Computed values

PBEsol on HSE06 geometries predicts that a nearest-neighbor V_{Y}–N_{O} pair in cubic O3Y2 (charge 0, spin 1, on the Y site with 6 O at a mean 2.28 Å, about C1 symmetry, nucleus: O with 1 N at 1.26 Å and 2 Y at 2.61 to 2.63 Å, 1.26 Å from the atom with the most spin) has an isotropic ¹⁷O hyperfine coupling a of -9.93 MHz, an axial ¹⁷O hyperfine coupling b (A∥ = a + 2b) of 24.1 MHz, a quadrupole coupling eQVzz/h of ¹⁷O of -7.47 MHz and a net spin on the atom (in its Voronoi cell) of 0.564 electrons.